Simulation summary

Task: estimate the DFT-LDA result for Ce-doped rutile TiO₂ (2 Ce replacing Ti in 8 formula units) (one quasi-random cell, stress-free, space group P1, the ideal rutile cell's axes a ≤ b, single domain at 0 K and fixed strain) (remark: the same calculation in r2SCAN+rVV10 missed its lab check; the rutile cell is partly reconstructed; the cell is polar, so this may be a frozen ferroelectric's response; undoped rutile TiO2 comes out much too soft).
Answer: large-signal permittivity along a over ±1 MV/cm 67.5, change in a-axis polarization from 0 to 1 MV/cm for the field polarity with the smaller response 5.66 μC/cm², energy-storage density W at E = 1 MV/cm (E ∥ a, stiffer sense) 2.80 J/cm³, field-induced polarization along a at 1 MV/cm (softer sense) 6.11 μC/cm² and energy storage density (ESD) at 1 MV/cm in the softer of the ±a directions 3.09 J/cm³

Q: What does rev-vdW-DF2//r2SCAN+rVV10 give for the reaction Ru(acac)2(CO)2 → Ru(acac)2(CO)* + CO* (Ru(acac)2(CO)2 = bis(acetylacetonato)dicarbonylruthenium) at a full inhibitor layer of aniline (bound by aniline → C6H6N* + ½ H2; 1.9 per nm²), less one molecule per cell, on bare ruthenium(0001) (in-plane cell area 1.57 nm²) (remark: not checked against measurements)?
A: The apparent barrier (transition state vs. separated reactants) is -2.39 eV, the ETS − EIS, with the adsorbed state as initial state (IS) is 0.11 eV, the shift of the transition-state energy by the inhibitor, inhibited less uninhibited surface, each at its best site is 0.60 eV and the reaction energy from the separated reactants to the adsorbed products is -3.01 eV.

Task: estimate the r2SCAN+rVV10 result for the ligand transfer F* + Hacac → acac* + HF, which hands acac to a top Ga atom (originally bonded to 3 F and 2 O) on fluorine-passivated β-Ga₂O₃(010) with 11.6 fluorine atoms per nm² (1.37 nm² slab cell) (remark: the surface is metastable, as it has a lower form).
Answer: ZPE correction to E_ads before reaction 0.02 eV and change in zero-point energy from the separated reactants to the separated products -0.10 eV

Q: What does RPBE//r2SCAN+rVV10 give for the reaction GaCl3(g) → GaCl2* + Cl* (dissociative adsorption) at the two atoms of one dimer (bare Ge and bare Ge) on otherwise Cl-covered Ge(001)-2×1 (2.56 nm² cell) (remark: not checked against measurements)?
A: The E(product) − E(separated reactants) is -0.54 eV.

Task: estimate the DD-RSH-CAM result for Ba on C's site in 4H-SiC in P63mc (on the 2b site with 4 Si neighbours at a mean 1.88 Å).
Answer: q_max (stable charge states) 5 e and lowest thermodynamically stable charge state -2 e

Task: estimate the RPBE on rescaled r2SCAN geometries result for an unsupported 4.97-nm-thick nanosheet with (0001) faces, made of hexagonal Os (osmium) in No. 194 (thickness 23 ML, temperature 300 K, current direction [1-100]) (remark: not checked against measurements).
Answer: width-normalized ballistic conductance at ΔEF = -0.2 eV 74.7 G₀/nm, width-normalized ballistic conductance at ΔEF = -0.1 eV 74.0 G₀/nm, width-normalized ballistic conductance at ΔEF = +0.1 eV 76.2 G₀/nm and width-normalized ballistic conductance at ΔEF = +0.2 eV 76.1 G₀/nm

Task: estimate the ωB97M-V/C-PCM//B3LYP-D4 with no outer waters result for the aqueous-phase ligand substitution [Pb(H₂O)₆]²⁺ + H₂PO₄⁻ → [Pb(H₂PO₄)(H₂O)₄]⁺ + 2 H₂O (ligand, in any protonation state: phosphate) (remark: the same calculation in ωB97M-V/SMD missed its lab check).
Answer: log10 of the complex formation constant at 25 °C 9.8

Task: estimate the rev-vdW-DF2 on r2SCAN+rVV10 geometries result for lone titanium atom on a free-standing one-layer 1T-HfS₂ membrane with one missing S atom in the top face (remark: the same calculation in r2SCAN+rVV10 missed its lab check; may not be converged).
Answer: transition-state energy relative to the isolated atom, for passage through the sheet -2.54 eV and transition-state energy of through-layer migration, adatom on the pristine layer as reference 2.17 eV

Task: estimate the GGA-PBEsol result for the band of the Si-O stretch of O bonded to Hf and Si (mixed with the Hf-O stretch of O bonded to Hf and Si; motion of the slab's own bonds; one mode per cell) at the reacting site after the step O-HfCl3* + H2S → O-HfCl2(SH)* + HCl (earlier: HfCl4 binds at O-H and loses Cl as HCl) on OH-terminated α-cristobalite SiO₂(101) with 4.9 single Si-OH groups per nm² (1.6 nm² per periodic cell) (remark: not checked against measurements; the product may have lower forms; rough, from few k-points).
Answer: integrated IR absorption intensity per cell, summed over both in-plane polarisations 200 km/mol

Q: What does ωB97M-V/SMD//B3LYP-D4 with 12 explicit outer waters give for aqueous-phase [Ni(C₅H₇O₂)(H₂O)₄]+ (octahedral, triplet, ligand bound by 2 carbonyl O; ligand, in any protonation state: acetylacetonate)?
A: The total charge on the outer waters from IAO population analysis is 0.20 e.

Q: What does PBEsol ΔSCF on r2SCAN+rVV10 geometries give for a Cl atom (bonded to Al, and to Si of the surface; one of 2 alike) of intact adsorbed AlCl3 on CoSi₂(111) (bare, Si-Co-Si termination) (0.91 nm⁻² coverage) (remark: not checked against measurements)?
A: The Cl 2p3/2 core-level shift (CLS) from Cl bound to Al in gas-phase AlCl₃ after conversion to the vacuum scale by adding the adsorbate-free surface's work function is -2.18 eV.

Q: What does RPBE-D3//r2SCAN+rVV10 give for atomic O adsorbed on hydroxylated tetragonal SrTiO3(001), SrO-ended, with 3.3 OH that bridge two Sr and 3.3 lattice OH per nm² (adsorbate density 0.83 nm^-2) (remark: not checked against measurements; the real surface's reconstruction is left out; the surface is metastable, as it has a lower form; a bond of the surface opens)?
A: The E_slab+ads − E_slab − E_ads,free is -2.58 eV and the adsorption energy relative to ½ O₂ is 0.31 eV.

Q: What does HSE06 hybrid DFT give for a pair made of manganese at an interstitial site and a substitutional boron atom in diamond cubic silicon in No. 227 (charge 0, spin 2, about Cs symmetry, nucleus: Si with 4 Si at 2.35 to 2.47 Å and 1 Mn at 2.41 Å, 2.41 Å from the atom with the most spin)?
A: The net unpaired spin inside the atomic Voronoi polyhedron is 0.053 electrons, the s-orbital spin population in the atom's PAW sphere is -0.005 electrons and the integrated p spin density inside the atomic PAW sphere is 0.018 electrons.

Task: estimate the LAK on r2SCAN geometries result for an O atom (neighbours Zn at 2.08 Å (which has 4 O), In at 2.11 Å (6 O), In at 2.16 Å (5 O), Zn at 2.38 Å (5 O); 2.33 Å from the defect) at interstitial H (charge 0; as H on metal; nearest metals Zn at 1.7 Å, In at 2.5 Å, In at 2.7 Å, Zn at 2.9 Å and In at 3.1 Å) in In-Ga-Zn oxide (amorphous, 4:1:1 metal atomic ratio) (remark: a learned potential made the glass; the structure isn't a minimum in HSE06; this form is never the stable one in HSE06).
Answer: ¹⁷O isotropic hfcc -50.0 MHz, principal ¹⁷O hyperfine coupling constant of smallest magnitude -23.0 MHz, ¹⁷O HFC tensor principal value of intermediate magnitude -23.0 MHz and largest-magnitude principal component of the oxygen-17 hyperfine interaction -104 MHz

Task: estimate the ωB97M-V/SMD//B3LYP-D4 result for hydrolytic Ge–O scission in aqueous acid (H₃O⁺) of the Ge(OH)₃-OSiH₃ cluster representing the oxide of SiGe (associative alternative to the lowest reaction path identified, at 1 M etchant with 3 more explicit waters) (remark: this method missed its lab check; probably too high, as the hydronium must stay beside the bond).
Answer: ΔG‡(25 °C, largest rise from reactants or any earlier minimum) 65.3 kJ/mol

Q: What does DD-RSH-CAM give for Pt on Si's site in beta-Si3N4 in P63/m (remark: spin-orbit coupling matters here, and is left out; less sure for a partly filled d or f shell)?
A: The trap level Et − Ev (2-/3-) is 4.48 eV, the trap depth Ec − Et (2-/3-) is 2.40 eV, the trap level Et − Ev (3-/4-) is 5.15 eV and the trap depth Ec − Et (3-/4-) is 1.73 eV.

Q: What does r2SCAN meta-GGA give for amorphous indium gallium zinc oxide (In:Ga:Zn = 3:1:2 in atomic ratio) with interstitial hydrogen (remark: a learned potential made the glass; not checked against measurements; leaves out levels buried in the valence band; some of its traps are shallow in r2SCAN, and may ionise in a larger cell)?
A: The standard deviation over sites of the filled Kohn-Sham defect level (charge -1, as a hydroxyl beside two trapped electrons) is 0.27 eV.

Task: estimate the rev-vdW-DF2//r2SCAN+rVV10 result for the reaction HCl(g) → Cl(surface) + 1/2 H2(g) on molybdenum (100) surface, bare before adsorption, with 7.6 × 10¹⁴ Cl atoms/cm² adsorbed (0.79 nm² slab cell) (remark: r2SCAN+rVV10 missed its lab check; r2SCAN+rVV10's magnetism here may be an artefact).
Answer: mean ΔE_rxn from zero up to this coverage -2.16 eV

Q: What does r2SCAN+rVV10 give for a shorted capacitor of polar (Pca21) ZrO2 (111) between N-ended WN(0001) electrodes (6 cation planes thick, NiAs-type WN strained to fit the film, abrupt single-domain model, polarization counted from cubic fluorite, planes counted from the interface that the polarization points away from) (remark: not checked against measurements; an electrode reconstructed)?
A: The polar cation–anion off-centring along the film normal in cation layer 1 is 0.00 angstrom, the polar cation–anion off-centring along the film normal in cation layer 2 is 0.09 angstrom, the polar cation–anion off-centring along the film normal in cation layer 3 is 0.10 angstrom, the polar cation–anion off-centring along the film normal in cation layer 4 is 0.11 angstrom, the polar cation–anion off-centring along the film normal in cation layer 5 is 0.11 angstrom and the polar cation–anion off-centring along the film normal in cation layer 6 is 0.19 angstrom.

Task: estimate the scalar-relativistic LDA result for an isolated Cl⁰–Cd⁰ atom pair (lowest electronic state found, relative to the separated-atom limit) (remark: not checked against measurements).
Answer: interaction potential at an internuclear distance of 1.3 Å 32.07 eV, interaction potential at an internuclear distance of 1.4 Å 20.32 eV, interaction potential at an internuclear distance of 1.5 Å 12.32 eV, interaction potential at an internuclear distance of 1.6 Å 6.906 eV, interaction potential at an internuclear distance of 1.8 Å 0.918 eV and interaction potential at an internuclear distance of 2 Å -1.523 eV

Q: What does r2SCAN with semicore states give for an O atom (bonded to 4 In at 2.10 to 2.38 Å) in In₂O₃ in the amorphous phase (defect-free, melt-quenched sample 3) (remark: such values missed their lab check; a learned potential made the glass; the sign means little, as η is near 1)?
A: The ¹⁷O quadrupole coupling constant (C_Q) is 2.27 MHz.

Q: What does ωB97M-V//ωB97X-D3(BJ) give for the gas-phase dissociation TaCl4(StBu) → TaCl4 + StBu (remark: not checked against measurements)?
A: The D_0 is 2.59 eV.

Q: What does CCSD(T)//ωB97X-D3(BJ) give for the gas-phase ion-pair dissociation e⁻ + HfS₂ → HfS⁺ + S⁻ + e⁻ (remark: not checked against measurements)?
A: The Eth (thermochemical, 0 K) is 10.01 eV.

Task: estimate the ωB97M-V//ωB97X-D3(BJ) result for the gas-phase dissociative ionization e⁻ + EtCpH → C6H7⁺ (SMILES [CH2]C1=CC=CC1) + CH3 + 2 e⁻ (parent molecule: 1-ethylcyclopentadiene).
Answer: Eth (thermochemical, 0 K) 9.86 eV

Task: estimate the optB88-vdW//r2SCAN+rVV10 result for the reaction MoCl5 → MoCl4* + Cl* at a full inhibitor layer of butanal (bound by butanal → C4H7O* + H*; 3.8 per nm²), less one molecule per cell, on bare TiSi₂ (C54) (001) (in-plane cell area 1.57 nm²) (remark: not checked against measurements; other bonds change too; the inhibitors move aside, over an unknown barrier; the slab has a lower form).
Answer: reaction energy from the separated reactants to the adsorbed products -3.81 eV

Q: What does r2SCAN-D4//ωB97X-D3(BJ) give for the gas-phase EI fragmentation MoCl₂Br₃ + e⁻ → [MoClBr₃]⁺ + Cl + 2e⁻ (remark: not checked against measurements)?
A: The Eth (thermochemical, 0 K) is 10.32 eV.

Q: What does r2SCAN ΔSCF on r2SCAN+rVV10 geometries give for a surface Si atom (bonded to 4 Ni and Si, and to N of the adsorbate; level with the adsorbate-free surface's top heavy atom) beside intact adsorbed pyridine on clean NiSi(010) slab (Miller indices referred to the Pnma cell with b shortest) (0.89 nm⁻² coverage) (remark: its lab check passed, but had no case like this; the thin slab distorts; the surface is metastable, as it has a lower form)?
A: The Si 2p3/2 binding energy (referenced to the Fermi level, calibrated to one measured line) is 99.76 eV, the XPS chemical shift of Si 2p3/2 from the substrate component is 0.19 eV, the initial-state component of the Si 2p3/2 binding energy shift with respect to the substrate line is 0.06 eV and the final-state (screening) contribution to the Si 2p3/2 binding energy shift from the substrate line is 0.13 eV.

Q: What does r2SCAN+rVV10 give for the reaction Si-N + H2 → Si-H + H-N of one molecule with one Si-N bond in hydrogenated amorphous silicon nitride (a-SiN:H, 20 at.% H, Si₄₄N₆₂H₂₆ supercell) (bond selected as typical, Si–N distance 1.71 Å, first shell of 4 N for the attacked Si and 3 Si for the leaving N, Si–N–Si angles involving the bond 111°, 131°) (remark: this method missed its lab check on reaction energies; the glass is a bond-switching model; the attacked bond doesn't fully break)?
A: The ΔG of reaction at 25 °C, 1 bar per gas is 2.39 eV, the ΔG of reaction at 400 °C, 1 bar per gas is 2.90 eV and the ΔG of reaction at 900 °C, 1 bar per gas is 3.60 eV.

Q: What does r2SCAN+rVV10 give for a free-standing ZrO₂ slab (parent phase: tetragonal P42/nmc, orientation: (100), cation layers: 8) (indices referred to a 3.6 × 3.6 × 5.2 Å cell, 1 × (2 N substituting for 3 O) per 37 Å² surface cell on each side) (remark: not checked against measurements; it may have no barrier to the lower form; only metastable; the k-mesh can miss a band edge)?
A: The electron affinity from the bulk CBM, averaged over both surfaces is 1.84 eV.

Q: What does B2GP-PLYP-D3(BJ)//ωB97X-D3(BJ) give for the gas-phase ion-pair formation e⁻ + GaMe2(O2CH) → GaMe2⁺ + O2CH⁻ + e⁻ (remark: not checked against measurements)?
A: The Eth (thermochemical, 0 K) is 7.52 eV.

Task: estimate the DFT-LDA result for rutile TiO2 with 1 Al for Ti and 1 Ta for Ti in 8 formula units (lowest arrangement found, (101) film clamped to the lattice of MoO2, space group P1) (remark: not checked against measurements; for one orientation of the dopants).
Answer: deformation energy vs. the unstressed lattice 110.3 meV per formula unit, average in-plane normal stress (positive in tension) 12.2 GPa, basal-parameter misfit strain imposed on the film plane (+ tensile, − compressive) 5.79 % and film in-plane strain set through cell parameter c (positive in tension) -5.83 %

Task: estimate the ωB97M-V//ωB97X-D3(BJ) result for gaseous Ni(dmamp)2 (name: bis(1-dimethylamino-2-methyl-2-propoxo)nickel).
Answer: cation relaxation energy (E_relaxed − E_neutral geometry) -0.38 eV